DFT results

r2SCAN+D3(BJ) gives C20H10N2 (space group P-1) (remark: without LO-TO splitting) a highest phonon wavenumber at q = 0 (without LO–TO splitting) of 3215 cm⁻¹.
HSE predicts that hexagonal Rh-Co-Pt compound RhCo6Pt (space group P-6m2) has a magnetic moment per atom of 1.67 μ_B/atom.
HSE12s gives tetragonal ordered Si0.5Ge0.5S2 (space group I-4) (biaxially strained by -1% in the (100) plane) a calculated min. direct gap of 3.969 eV.
GGA-PBEsol gives tetragonal uranium iron silicide (UFe4Si4) (space group I4/m) (remark: not the ground state; doubtful) a shortest U–neighbor distance in the first coordination shell of 2.952 Å.
PET-OMat-S (machine-learned potential) gives Ca2RuPdZn (space group Imm2) a bulk elastic modulus of 66 GPa.
vdW-DF-cx gives monoclinic TeAsBr (space group P2_1/m) a lowest ω_opt(Γ) (< 0 if imaginary) of 59.85 cm⁻¹.
GGA-PBEsol gives monoclinic barium iridium oxide (Ba3IrO6) (space group C2/m) a V/N of 16.5 Å³ per atom.
r²SCAN gives rhombohedral ruthenium cobalt silicide (RuCoSi4) (space group R-3m) (pressurized to 15 GPa) an electronic density of states near the Fermi level (within about 0.4 eV) of 0.337 states/eV per atom.
SevenNet-l3i5 (machine-learned potential) gives Cu2CdIn2Se5 (space group Cm) a shear modulus (VRH average) of 17.73 GPa, a polycrystalline Young's modulus (Hill) of 47.79 GPa, a polycrystalline Poisson's ratio ν (Hill average) of 0.348, a longitudinal sound velocity vl (polycrystalline) of 3.730 km/s, a transverse sound velocity vt of the polycrystalline aggregate of 1.802 km/s and an elastic-constant Debye temperature TD of 202.8 K.
HSE gives MgAu2SiSe4 (space group I-42m) a calculated min. direct gap of 0.860 eV and a hole effective mass (harmonic mean over directions) of 0.264 m_e.
GGA-PBEsol predicts that CoFe2Ni9 (space group P4/mmm) (on the lattice of CoPd2Ni9) has an electronic density of states near the Fermi level (within about 0.4 eV) of 1.133 states/eV per atom, a near-EF spin polarization of -68.55 % and a highest spin moment of any atom of 2.872 μB.
r²SCAN gives Ca3TeO6 (space group R-3) a ΔEf of -2.64 eV per atom.
HSE predicts that tetragonal Ag-Pt-Cu-Al compound AgPtCuAl5 (space group P4mm) has an electronic density of states near the Fermi level (within about 0.2 eV) of 0.249 states/eV per atom.
MACE-MPA-0 (machine-learned potential) gives tetragonal W-Ir-Ga compound WIr2Ga (space group P4/mmm) a ΔEf of -0.37 eV per atom.
HSE06+D3(BJ) gives monoclinic TiZrSe2Te2 (space group C2/m) an electronic density of states near the Fermi level (within about 0.2 eV) of 0.161 states/eV per atom.
GGA-PBEsol gives tetragonal europium strontium titanium oxide (EuSrTi2O6) (space group I-42m) (biaxially strained by -1.5% in the (001) plane) a lattice parameter a of 5.375 Å, a c of 7.931 Å, a crystal density of 6.253 g/cm3, a mean nearest-neighbour (NN) spacing of 2.059 Å, a shortest Eu–neighbor distance in the first coordination shell of 2.479 Å and a largest Eu–ligand distance in the first coordination shell of 3.032 Å.
DFT-LDA predicts that trigonal Ru-Mn compound Ru2Mn (space group P-3m1) (remark: not the ground state) has a magnetic moment per atom of 0.63 μ_B/atom.
N12 predicts that cubic lanthanum nickel oxide (LaNi7O12) (space group Im-3) (lattice parameters set to LuNi7O12 values) has a magnetic moment per atom of 0.17 μ_B/atom.
Experimentally, NpSb2 (Cmce) has an ordered moment of 1.9 μB (LaSb2 type, for Np). HSE gives orthorhombic neptunium diantimonide (NpSb2) (space group Cmce) an electronic density of states near the Fermi level (within about 0.4 eV) of 0.326 states/eV per atom, a near-EF spin polarization of 26.19 % and a highest spin moment of any atom of 3.692 μB.
PET-OMAD-S (machine-learned potential) gives InB2P2Sb (space group P3m1) a bulk elastic modulus of 91 GPa.
Experiment gives Bi2O3 (β (tetragonal)) a Young's modulus of 90 GPa (490 nm film on fused quartz, (021) oriented, nanoindentation). r²SCAN gives Bi2O3 (space group P-421c) a shear modulus (VRH average) of 30.05 GPa, a polycrystalline Young's modulus (Hill) of 70.18 GPa, an elastic constant C11 of 70.63 GPa, an elastic constant C12 of 21.19 GPa and an elastic constant C13 of 13.80 GPa.
BEEF-vdW gives Fe2S3N (space group Cc) a calculated E_gap of 0.00 eV.
HSE gives trigonal Mg3Zn5S6Se2 (space group P3m1) a calculated E_gap of 2.83 eV.
DFT-LDA gives CoCd (space group P6/mmm) (spins parallel) an electronic density of states near the Fermi level (within about 0.2 eV) of 0.924 states/eV per atom, a near-EF spin polarization of -59.13 % and a highest spin moment of any atom of 1.349 μB.